r²SCAN gives Ti<sub>2</sub>TaZn<sub>3</sub> in P4/mmm, #123 an unscreened free-carrier plasma energy ħω_p of 4.77 eV, a lowest principal unscreened plasma frequency of 3.25 eV, a lowest-energy plasmon of 15.92 eV, a solar absorptance at zero transmittance of 43 %, a visible light transmittance of a 10 nm film of 25 % and a spectral width of the hyperbolic regime of 0.00 eV.
r²SCAN predicts that Hf<sub>2</sub>Pd<sub>4</sub>Au<sub>3</sub> in C2/m, #12 has an unscreened free-carrier plasma energy ħω_p of 3.69 eV, a lowest principal unscreened plasma frequency of 3.21 eV, a lowest-energy plasmon of 12.05 eV, a solar absorptance at zero transmittance of 48 %, a visible light transmittance of a 10 nm film of 21 % and a spectral width of the hyperbolic regime of 0.00 eV.
r²SCAN gives YPtAl6 in P4/mmm an unscreened free-carrier plasma energy ħω_p of 4.27 eV, a lowest-energy plasmon of 15.70 eV, a quasi-static Q<sub>LSPR</sub> (−ε<sub>1</sub>/ε<sub>2</sub>) at 633 nm of 0.01, a solar absorptance at zero transmittance of 39 %, a visible light transmittance of a 10 nm film of 19 % and a spectral width of the hyperbolic regime of 0.00 eV.
r²SCAN predicts that TaPd5Al4 in P4/mmm has an unscreened free-carrier plasma energy ħω_p of 6.72 eV, a lowest principal unscreened plasma frequency of 5.83 eV, a lowest-energy plasmon of 17.74 eV, a quasi-static Q<sub>LSPR</sub> (−ε<sub>1</sub>/ε<sub>2</sub>) at 633 nm of 1.0, a solar absorptance at zero transmittance of 31 % and a visible light transmittance of a 10 nm film of 53 %.
r²SCAN gives Y2RhIrGa2 in Pmc21 an unscreened free-carrier plasma energy ħω_p of 2.87 eV, a lowest principal unscreened plasma frequency of 2.48 eV, a lowest-energy plasmon of 14.67 eV, a solar absorptance at zero transmittance of 47 %, a visible light transmittance of a 10 nm film of 24 % and a spectral width of the hyperbolic regime of 0.00 eV.
r2SCAN+rVV10 predicts that LaYTe<sub>2</sub> in R-3m, #166 has an unscreened free-carrier plasma energy ħω_p of 5.11 eV, a lowest principal unscreened plasma frequency of 5.00 eV, a lowest-energy plasmon of 15.13 eV, a quasi-static Q<sub>LSPR</sub> (−ε<sub>1</sub>/ε<sub>2</sub>) at 633 nm of 0.38, a solar absorptance at zero transmittance of 47 % and a visible light transmittance of a 10 nm film of 75 %.
r²SCAN gives Pd<sub>8</sub>InSn<sub>2</sub> in C2/m, #12 an unscreened free-carrier plasma energy ħω_p of 5.55 eV, a lowest principal unscreened plasma frequency of 5.41 eV, a quasi-static Q<sub>LSPR</sub> (−ε<sub>1</sub>/ε<sub>2</sub>) at 633 nm of 0.37, a solar absorptance at zero transmittance of 35 %, a visible light transmittance of a 10 nm film of 31 % and a spectral width of the hyperbolic regime of 0.00 eV.
r²SCAN predicts that ThSc<sub>2</sub> in R-3m, #166 has an unscreened free-carrier plasma energy ħω_p of 4.43 eV, a lowest principal unscreened plasma frequency of 3.60 eV, a lowest-energy plasmon of 13.12 eV, a quasi-static Q<sub>LSPR</sub> (−ε<sub>1</sub>/ε<sub>2</sub>) at 633 nm of 0.18, a solar absorptance at zero transmittance of 31 % and a visible light transmittance of a 10 nm film of 14 %.